Simulation summary

Crystal, Space group, Case, Theory, Remark, Result, observed
CrB-type VB(111) slab, -, -, DFT-PBEsol, -, vacuum work function 4.68 eV, -
Ru5Si3, Pbam, -, DFT-PBEsol, -, G 124 GPa; elastic modulus 324 GPa, -
Ir3ThB2, P6/mmm, -, DFT (r2SCAN), -, bulk elastic modulus 269 GPa, -
zinc-blende GaSb, F-43m, -, Boltzmann equation in r2SCAN+rVV10, -, "fractional contribution of intermode tunnelling to κ_ph at room temperature from the phonon Boltzmann equation in r2SCAN 0.00 %; anisotropy factor κ_lat(max)/κ_lat(min) at room temperature from the BTE with the r2SCAN meta-GGA 1.00; minimum over directions of the lattice thermal conductivity κ_l at room temperature from r2SCAN Boltzmann transport 37.15 W/(m·K); average phonon linewidth-to-frequency ratio at room temperature from the Boltzmann transport equation with r2SCAN 0.50 %; κ_l,avg (300 K, phonon BTE, r2SCAN) 37.15 W/(m·K)", "thermal conductivity 33 W/(m K) (zincblende, 298 K)"
Ti5CN4, R-3m, -, "r2SCAN, for the best-conducting or the mean polarisation", above a zero of ε1 at 2.24 eV that is too damped to count, lowest plasmon resonance energy (max-conductivity or avg. polarization) 12.59 eV, -
Ti11Ba2O24, P1, -, "HSE06, on the structure from r2SCAN+rVV10", -, ion-clamped dielectric constant from the HSE06 hybrid functional 4.79, -
TiPr3Sb5, P63/mcm, -, Boltzmann equation in r2SCAN, "without scattering by electrons; metallic, and in good metals electrons carry most of the heat; the lattice part leaves out scattering by electrons, so may be too high", Wiedemann–Franz estimate of the electron thermal conductivity in r2SCAN at room temperature 14.00 W/(m·K); anisotropy factor κ_lat(max)/κ_lat(min) at room temperature from the BTE with the r2SCAN meta-GGA 1.44; minimum over directions of the lattice thermal conductivity κ_l at room temperature from r2SCAN Boltzmann transport 1.56 W/(m·K); r2SCAN direction-averaged lattice thermal conductivity κ_L at room temperature 1.79 W/(m·K), -
ordered Sc0.125Al0.875N, Cm, -, r2SCAN+rVV10, -, G 108 GPa; elastic modulus 275 GPa, -
In6HgTe4(110) slab, P-1, -, r2SCAN+rVV10, -, surface energy σ 0.40 J/m^2, -
SnNb2O6, C2/c, -, hybrid DFT (HSE06), without LO-TO splitting, highest Γ-point phonon frequency 919 cm⁻¹, -
CaCoB, P4/nmm, -, r2SCAN+rVV10, -, formation energy -0.30 eV/atom, -
Rb2GeS3, C2/m, "temperature: 600, bands: hse06, carriers: holes, doping: 19", phonons at Γ and the response to a field (r2SCAN), -, static dielectric constant ε_s (AMSET input) 7.3; effective polar optical phonon energy 18 meV, -
Na2CuFeO4, P2/m, -, r2SCAN+U, -, formation energy -1.48 eV/atom, -
PtIr2La6, P-31m, -, DFT (r2SCAN), -, average volume per atom 33.9 Å³/atom, -
SnO2, P42/mnm, temperature: 300, "Boltzmann equation in PET-MAD, on a structure that the potential relaxed and DFT didn't", -, "relative coherence contribution to the lattice thermal conductivity at room temperature (BTE, machine-learned potential) 0.37 %; fraction of the scattering of heat-carrying phonons arising from four-phonon (4ph) processes at room temperature in a Boltzmann transport calculation with a machine learning interatomic potential (MLIP) 4.1 %; mean free path above which phonons carry half of the heat at room temperature (Boltzmann transport, machine-learned potential) 67.5 nm; phonon thermal conductivity along a at room temperature from the BTE with MLIP force constants 37.61 W/(m·K); κ_L along b at room temperature (BTE, MLIP) 37.61 W/(m·K); lattice thermal conductivity κ_L in the c direction at room temperature from the phonon BTE with a machine learning interatomic potential 59.67 W/(m·K)", "thermal conductivity 55 W/(m K) (rutile, in the basal plane), thermal conductivity 51.4 W/(m K) (tetragonal, single crystal, along c, 298 K, laser flash)"
NaGeBO4, I-4, -, Boltzmann equation in the hybrid HSE06, -, wave-like tunneling fraction of κ_L at room temperature from the Boltzmann transport equation with HSE06 2.49 %; HSE06 Boltzmann-transport lattice thermal conductivity anisotropy (highest/lowest direction) at room temperature 1.43; smallest principal value of the HSE06 BTE lattice thermal conductivity tensor at room temperature 7.21 W/(m·K); HSE06 mean relative line width of the phonon modes at room temperature from the Peierls-Boltzmann equation 2.06 %; Tr(κ_ph)/3 at room temperature at the HSE06 level 9.3 W/(m·K), -
Sn3WO6, C2/c, -, r2SCAN+rVV10, -, bulk elastic modulus 34 GPa, -
ZnV3O8, Iba2, -, r2SCAN+U, -, wavenumber of the softest optical phonon 69 cm⁻¹, -
Cu3Mg2Si, P63/mmc, -, "r2SCAN, from the Fermi surface", -, mean intraband plasma frequency 5.32 eV, -
Rh2CsAs2, I4/mmm, -, r2SCAN+rVV10, -, G 38 GPa; elastic modulus 93 GPa, -
Mo3VFeMgO14, P1, -, r2SCAN+U, -, G 25 GPa; elastic modulus 64 GPa, -
Y3Ni2Zn9, Immm, -, r2SCAN+rVV10, -, average volume per atom 16.5 Å³/atom, -
Ni3GeS4, C2, -, DFT (r2SCAN), -, calculated energy band gap 0.13 eV, -
Ti2PbO6, Pbcn, -, DFT (r2SCAN), -, magnetization M 0.00 μB per atom, -